With PBEsol on r2SCAN+rVV10 geometries, we obtain for a short-circuited TiN(111)/Hf₀.₅Zr₀.₅O₂(001)/TiN(111) capacitor with a polar Pca2_1 film and Ti-terminated electrodes (8 cation planes thick, ordered alloy, rock-salt TiN strained to fit the film, abrupt single-domain model, polarization counted from cubic fluorite, with 1 O added for each outermost cation at its top interface, polarized away from the top interface) (remark: the same calculation in HSE06 missed its lab check; the film became distorted at an interface) an electron barrier height for polarization directed toward the interface of 0.28 eV.
With HSE06 ΔSCF on r2SCAN geometries, we obtain for a Ga atom (neighbours O at 1.80, 1.84 and 1.92 Å; H at 1.59 Å; nearest metal Ga at 2.79 Å; 1.59 Å from the defect) at an O vacancy holding one H (charge -1; as H on metal; the missing O was bonded to 1 In and 2 Ga; nearest metals Ga at 1.9 Å, In at 2.0 Å, Ga at 2.5 Å, Zn at 2.7 Å and In at 3.1 Å) in amorphous mixed oxide of indium, gallium and zinc in the atomic proportions 1:2:1 (remark: not checked against measurements; a learned potential made the glass; metals trap two of the electrons, and in HSE06 such forms are almost never as stable as charge +1; includes a lasting rearrangement of the glass; without the cell's charged background, about 0.2 eV higher per unit of positive charge) a ΔBE(Ga 2p) relative to the Ga mean in the defect-free film of 0.11 eV.
With GGA-PBEsol, we obtain for the band of the O-H stretch of hydrogen-bonded OH bonded to Si (one mode per cell) at the reacting site before the step O-H* + O-HfI3* → (O)2HfI2* + HI (earlier: HfI4 binds at O-H and loses I as HI) on amorphous SiO₂ surface model (OH coverage = 4.1 nm⁻²) (1.5 nm² surface cell) (remark: one small patch, and a learned potential made the glass) a mean length of the bonds involved in the stretch of 0.991 Å.
With r2SCAN + T-matrix and Boltzmann transport, we obtain for the Ni_Si defect in 4H-silicon carbide (4H structure, defect on Si_h with net charge -2 and 2 unpaired electrons, carrier scattering not included, 1e20 defects per cm³) (remark: this method missed its lab check on dopants that give free carriers; leaves out scattering by the defect's spin or reorientation) a mean phonon-defect scattering rate at 2 THz (mass perturbation only) of 0.093 ns⁻¹, a mean phonon-defect scattering rate at 3 THz (mass perturbation only) of 0.55 ns⁻¹, a mean phonon-defect scattering rate at 4 THz (mass perturbation only) of 2.2 ns⁻¹, a mean phonon-defect scattering rate at 6 THz (mass perturbation only) of 29 ns⁻¹, a mean phonon-defect scattering rate at 8 THz (mass perturbation only) of 110 ns⁻¹ and a mean phonon-defect scattering rate at 12 THz (mass perturbation only) of 48 ns⁻¹.
Calculations on a Zn atom (neighbours O at 1.95, 1.99, 2.04 and 2.07 Å; nearest metal Zn at 2.81 Å; 2.44 Å from the defect) at interstitial H (charge +1; as a hydroxyl; nearest metals Zn at 2.4 Å, Zn at 2.4 Å, Zn at 2.5 Å, Zn at 2.5 Å and In at 3.0 Å) in amorphous In-Zn oxide (In:Zn = 1:3) with r²SCAN (remark: such values missed their lab check; a learned potential made the glass; includes a lasting rearrangement of the glass) yield an electric quadrupole interaction constant C_Q(⁶⁷Zn) of -17.1 MHz and an EFG tensor asymmetry of 0.86.
Calculations on the band of the skeletal bend at N bonded to two C and two Ru (mixed with the skeletal bend at Ru bonded to N and 9 Ru; torsion of CH3 bonded to N; the lower in wavenumber of 2 such; one mode per cell) at the reacting site after the step Ta(NMe2)5 → Ta(NMe2)4* + NMe2* on bare Ru(0001) surface (1.0 nm² surface cell) with r2SCAN+rVV10 (remark: such values missed their lab check in r2SCAN+rVV10; the product may have lower forms) yield a harmonic frequency ω of 321 cm⁻¹ and a harmonic wavenumber after deuteration (H → D) of 301 cm⁻¹.
With r2SCAN+rVV10, we obtain for the etch step (*N)2(*NH)SiCl + H2O(g) → (*N)(*NH)SiCl(OH) + *NH (H2O breaking the Si-N back bond (to *N)) on β-Si₃N₄(0001) surface with 6.0 Cl atoms and 6.0 NH groups per nm² (cell area 1.50 nm²) (remark: not checked against measurements) an E_ads of the reactant (negative if bound) of -0.17 eV, an energy change on forming the product from the separated reactants of 0.44 eV and a net energy change from non-interacting reactants to product at the preferred site among those tested of 0.32 eV.
With r²SCAN, we obtain for the (Si_Hf + B_Si) complex in hafnium silicate (space group I4₁/amd) (energetically preferred configuration in each charge state) (remark: the pair may not be bound; its two charges lie on unlike sites or axes; not checked against measurements) an ε(2-/3-) − Ev of 5.49 eV, a pressure dependence of the (-2/-3) level above EV, d(ET − EV)/dP of 55 meV/GPa and a ∂(E_CBM − ε(-2/-3))/∂P of -30 meV/GPa.
Calculations on the reaction Ge-Se + NH3 → Ge-NH2 + H-Se of one molecule with one Ge-Se bond in amorphous GeSe2 (at one 2.4 Å bond picked for a low transition state, with the attacked Ge bonded to 4 Se, and the leaving Se to 2 Ge at an angle of 79° to the bond) with rev-vdW-DF2 on r2SCAN+rVV10 geometries (remark: not checked against measurements; a learned potential made the glass) yield a relative energy ΔE of the reactant complex (free gas + empty glass = 0) of -0.52 eV.
With RPBE ΔSCF on r2SCAN+rVV10 geometries, we obtain for an N atom (in C9H24HfN3; bonded to 2 C and Hf, and to Mo of the surface) of reacted Hf(NEtMe)4 (split into C9H24HfN3 (on Mo and O) and C3H8N (on Mo)) on Mo(110) slab with a p(2×1) array of O adatoms in threefold-coordinated hollows (½ monolayer) (surface coverage 0.55 nm⁻²) (remark: not checked against measurements; other products may be lower) a core-level N 1s binding-energy shift (relative to N bonded to 2 C and Hf in gaseous Hf(NEtMe)4, after adding the adsorbate-free surface's work function) of 0.34 eV.
With r²SCAN, we obtain for an O atom (bonded to 4 Zn; 3.77 Å from the defect) at interstitial H (charge -1; as a hydroxyl; nearest metals Zn at 2.4 Å, Ga at 2.4 Å, Zn at 2.5 Å, Zn at 2.7 Å and Zn at 2.7 Å) in amorphous gallium-zinc oxide (1:5 Ga:Zn) (remark: such values missed their lab check; a learned potential made the glass; metals trap two of the electrons, and in HSE06 such forms are almost never as stable as charge +1; includes a lasting rearrangement of the glass) a nuclear quadrupole coupling constant C_Q of ¹⁷O of 2.27 MHz and an EFG tensor asymmetry of 0.30.
With LAK, we obtain for interstitial O in a TiN(001)/m-HfO₂(010)/TiN(001) stack with an excess of 3.7 O per nm² (host: monoclinic HfO₂, distance from electrode surface plane: 6.7 Å at interface 1, defects per unit area: 9.4×10¹³ cm⁻²) (remark: one site in one model; a lone defect's would differ; only one void was searched; not checked against measurements) a formation energy with the electron reservoir at the electrode Fermi level and O₂ molecules as the atomic reservoir of -1.00 eV.
With r2SCAN on HSE06 geometries, we obtain for the (Zn_Ga + Si_Ga) complex in monoclinic gallium oxide (charge +1, spin 1/2, on the Ga site with 4 O at a mean 1.84 Å and the Ga site with 4 O at a mean 1.84 Å, about C1 symmetry, nucleus: Ga with 4 O at 1.81 to 1.91 Å, 1.91 Å from the atom with the most spin) (remark: the isotropic part lacks core polarization; in a test radical the isotropic part was over 25% off the all-electron value) an isotropic hf interaction constant a of ⁶⁹Ga of -67.4 MHz and a dipolar hyperfine coupling T(⁶⁹Ga) (A∥ = A_iso + 2T) of -1.21 MHz.
Calculations on a surface O atom (bonded to 3 Hf, and to Ga of the adsorbate; 1.4 Å below the adsorbate-free surface's top heavy atom) beside the adsorbed product of the step O-H* + Ga(NMe2)3 → O-Ga(NMe2)2* + HNMe2 on hydroxylated m-HfO₂(1̄11) with terminal and bridging OH coverages of 2.3 and 2.3 nm⁻² (surface coverage 0.76 nm⁻²) with r2SCAN ΔSCF on r2SCAN+rVV10 geometries (remark: its lab check passed, but had no case like this; the product may have lower forms) yield a BE(O 1s) relative to E_vac of the surface prior to adsorption (single-line experimental calibration) of 535.23 eV, an oxygen 1s core-electron binding energy shift (ΔCEBE) from the same level in the substrate of 0.03 eV, an O 1s core-level shift excluding final-state screening, relative to the same line of the substrate of -0.12 eV and a final-state term of ΔEB(O 1s) relative to the substrate peak of 0.15 eV.
Calculations on the intermediate in the aqueous oxidation of the Si-Ge bond of SiH3-GeH3 (a cluster model of SiGe) by H2O2 with F⁻ (3 further explicit waters, etchant at 1 mol/L, its parts already together, multistep oxidation; at this point: adduct) with ωB97M-V/SMD//B3LYP-D4 yield a Si-Ge Wiberg bond order (bond to the leaving group) of 0.77, an IAO atomic charge at the Si centre of 0.67 e, a partial charge on the leaving germanium from intrinsic atomic orbital analysis of 0.02 e and a Wiberg bond index (WBI) for the new Si-O bond of 0.36.
With HSE, we obtain for an interfacial N dangling bond backed by three Ga, with F added, in Al₂O₃/GaN(0001) (1.3 Å inside GaN from interface 2, Al₂O₃/GaN on the (0001̄) N face) (remark: one site in one model; a lower structure may be missing; the passivant doesn't stay bonded at the defect; the defect moves or rebonds away from this site; this method missed its lab check) a trap energy ET − EV for the 0/-1 transition, with respect to the GaN valence band of 1.29 eV.
With r²SCAN, we obtain for a Ga atom (bonded to 4 O; to 5 O without the defect; 3.09 Å from the defect) at an O vacancy holding one H (charge +1; as H on metal; the missing O was bonded to 1 Ga and 3 Zn; nearest metals Ga at 1.9 Å, Zn at 2.1 Å, Zn at 2.7 Å, Ga at 2.8 Å and Zn at 3.1 Å) in amorphous Ga-Zn oxide (Ga:Zn = 1:1) (remark: not checked against measurements; a learned potential made the glass; without the cell's charged background, about 0.2 eV higher per unit of positive charge; with the core hole its sign may differ) an initial-state gallium 1s core-electron binding energy minus its mean value in the film without defects of 0.04 eV and a Ga 1s binding energy shift without final-state effects, relative to the same atom in the absence of the defect of 0.19 eV.
With RPBE on r2SCAN geometries, we obtain for the Pt_Si defect in zirconium disilicide (space group Cmcm) (most favorable crystallographically distinct site, rich conditions limited only by the pure elements or spontaneous vacancies, no other intermetallics or compounds included) (remark: not checked against measurements) a dissolution energy of Pt from bulk Pt (Zr-rich) of -1.81 eV and a dissolution energy of Pt from bulk Pt (Si-rich) of -0.98 eV.
Calculations on an O atom (neighbours In at 2.05 Å (which has 4 O), In at 2.09 Å (5 O), In at 2.10 Å (6 O); 2.91 Å from the defect) at an O vacancy (charge 0; the missing O was bonded to 4 In; nearest metals In at 1.9 Å, In at 2.1 Å, In at 2.3 Å, In at 2.8 Å and In at 3.9 Å) in amorphous In₂O₃ with HSE06 on r2SCAN geometries (remark: such values missed their lab check; a learned potential made the glass; the structure isn't a minimum in HSE06; it may ionize in a larger cell; the sign means little, as η is near 1) yield a nuclear quadrupole coupling constant C_Q of ¹⁷O of 4.68 MHz and an EFG tensor asymmetry of 0.98.
With r²SCAN, we obtain for an amorphous mixed oxide of indium, gallium and zinc in the atomic proportions 4:1:1 (in the absence of defects) (remark: such values missed their lab check, which had only other elements; a learned potential made the glass) a mean absolute C_Q(¹¹⁵In), avg. of 7 quenched samples of 199 MHz, a minimum over 7 quenched structures of the average absolute quadrupolar coupling C_Q for ¹¹⁵In of 184 MHz, a mean absolute ¹¹⁵In quadrupolar coupling constant C_Q (maximum of 7 quenched samples) of 213 MHz and a 1σ scatter of the mean quadrupole coupling constant magnitude C_Q of ¹¹⁵In over 7 quenched samples of 10 MHz.
Calculations on the Zn_C defect in niobium carbide (space group Fm3̄m) with r²SCAN yield a Bader charge on Zn of -0.73 e, a local magnetic moment on Zn of 0 Bohr magnetons, a V_rel of 9.7 Å3 and a minimum Zn-Nb distance of 2.44 Å.
With r2SCAN on HSE06 geometries, we obtain for Ge on Al's site next to a vacancy of N in wurtzite AlN (space group P63mc) (charge -3, spin 1/2, about Cs symmetry, nucleus: N with 3 Al at 1.79 to 1.81 Å, 2.72 Å from the atom with the most spin, mean of 2 alike) a ¹⁴N quadrupole coupling constant e²qQ/h of 0.28 MHz and a spin density integrated over the atom's Voronoi cell of 0.099 electrons.
Calculations on the etch step (*Si)2(*SiH)Si(NH2) + HBr(g) → (*Si)2(*SiH)SiBr + NH3(g) (HBr replacing NH2) on slab of Si(100)-(2×1) with one NH₂ and one H bonded to every dimer, NH₂ lining one side of the row and H the other (cell area 1.18 nm²) with transition-state theory on HSE06-D3(BJ)//r2SCAN+rVV10 (remark: r2SCAN+rVV10 missed its lab check on barriers; a higher saddle may lie on the way; a lower path may exist; the saddle covers only a later part of the step) yield a log10 of the elementary-step rate constant in s⁻¹ from the adsorbed state at T = 25 °C of 5.1, a log10 of the elementary-step rate constant in s⁻¹ from the adsorbed state at T = 250 °C of 8.8 and a log10 of the elementary-step rate constant in s⁻¹ from the adsorbed state at T = 600 °C of 10.8.
Calculations on a surface Ir atom (bonded to 9 Ir, and to O of the adsorbate; 0.1 Å above the adsorbate-free surface's top heavy atom; one of 5 alike) beside the adsorbed product of the step RuO4 → RuO3* + O* on pristine Ir(111) (surface coverage 0.98 nm⁻²) with r2SCAN ΔSCF on r2SCAN+rVV10 geometries (remark: its lab check passed, but had no case like this; the product may have lower forms) yield an Ir 4f7/2 binding energy (referenced to the Fermi level, calibrated to one measured line) of 60.62 eV, an iridium 4f7/2 core-electron binding energy shift (ΔCEBE) from the same level in the substrate of -0.19 eV, an Ir 4f7/2 core-level shift excluding final-state screening, relative to the same line of the substrate of -0.20 eV and a final-state term of ΔEB(Ir 4f7/2) relative to the substrate peak of 0.01 eV.
With G0W0@ωB97X-D3(BJ)//ωB97X-D3(BJ), we obtain for gaseous mmp (name: 1-methoxy-2-methyl-2-propoxyl radical) (remark: not checked against measurements) a BE of occupied level 25 (levels counted from the highest, degeneracies grouped) of 24.9 eV, a BE of occupied level 26 (levels counted from the highest, degeneracies grouped) of 30.0 eV, a BE of occupied level 27 (levels counted from the highest, degeneracies grouped) of 31.4 eV and a BE of occupied level 28 (levels counted from the highest, degeneracies grouped) of 32.2 eV.
With vdW-DF2, we obtain for C₂H₄ on the bare titanium (0001) surface (associative (non-dissociative) adsorption at 0.84 nm⁻²) (remark: at best metastable, as a reacted form is lower in r2SCAN+rVV10) a shortest bond length between an C atom of the adsorbate and an Ti atom of the surface of 2.25 Å.
Calculations on a Pca2_1 Hf₀.₅Zr₀.₅O₂(111) ferroelectric capacitor with Pt(111) electrodes under short-circuit boundary conditions (6 cation planes thick, ordered alloy, fcc Pt strained to fit the film, abrupt single-domain model, polarization counted from cubic fluorite, with Si in place of all the outermost cations at its top interface) with r2SCAN+rVV10 (remark: not checked against measurements; an electrode reconstructed) yield a top electrode (TE) bias at which neither polarisation direction is energetically favoured (first-order approximation) of -1.65 V.
Calculations on F* on Al-terminated NiAl(100) (* = surface-bound atom) with detailed balance with unit sticking on optB88-vdW//rev-vdW-DF2 (remark: the same calculation in rev-vdW-DF2 missed its lab check on binding energies) yield a log10(k_des/s⁻¹) at 200 °C of -49.8, a log10(k_des/s⁻¹) at 300 °C of -38.6 and a log10(k_des/s⁻¹) at 400 °C of -30.8.
With rev-vdW-DF2, we obtain for a bilayer of GaSe-type GaInSe2 (Se-Ga-In-Se from the bottom) midway between AbbA BccB and AbbA CaaC stacking (site order: bottom to top, uppercase = anion) (remark: not checked against measurements; sensitive to the choice of valence shells) an energy difference ΔE from the AbbA BccB stacking order of 18.90 meV per unit cell and a vdW gap d_vdW (atomic plane to atomic plane) of 3.237 Å.
Calculations on the (Ga_Al + F_O) complex in sapphire (alumina) (charge 0, spin 1/2, about C1 symmetry, nucleus: Al with 6 O at 1.82 to 1.99 Å, 3.62 Å from the atom with the most spin) with HSE (remark: this charge is never the stable one; the isotropic part lacks core polarization) yield a principal ²⁷Al hyperfine coupling of smallest magnitude of 11.4 MHz, an intermediate-magnitude principal value of the ²⁷Al hyperfine tensor of 11.7 MHz and a largest-magnitude principal value of the ²⁷Al hyperfine tensor of 13.9 MHz.
Calculations on V impurity in zirconium (space group P6₃/mmc) with PBEsol on r2SCAN geometries (remark: the same calculation in r2SCAN missed its lab check on differences between solutes) yield an equilibrium activation energy for diffusion by the vacancy mechanism, relative to its most stable site of 2.82 eV.
With LAK on r2SCAN geometries, we obtain for an O atom (bonded to 3 Ga; 2.34 Å from the defect) at interstitial H (charge -1; as a hydroxyl; nearest metals Ga at 2.3 Å, Ga at 2.7 Å, Ga at 2.7 Å, Ga at 2.7 Å and In at 2.8 Å) in amorphous indium-gallium oxide (1:5 In:Ga) (remark: such values missed their lab check; a learned potential made the glass; metals trap two of the electrons, and in HSE06 such forms are almost never as stable as charge +1; includes a lasting rearrangement of the glass) a nuclear quadrupole coupling constant C_Q of ¹⁷O of 5.36 MHz.